Calculated properties

HLE16 predicts that ScGa$_3$Al$_2$N$_6$ (P$\bar{4}$m2) (remark: doubtful) has a hole effective mass (harmonic mean over directions) of 0.920 mₑ.
WC gives NaPtPO$_4$ (I4/mcm) (remark: doubtful) a hole effective mass (harmonic mean over directions) of 4.746 mₑ.